Compound & Symmetry & Functional & Mean V-site bond distance (CN = 4) [Å] \\
\hline
V$_2$TaC$_2$ & C2/c & r²SCAN & 2.053 \\
VSi$_3$C$_4$ & Cm & r²SCAN & 1.970 \\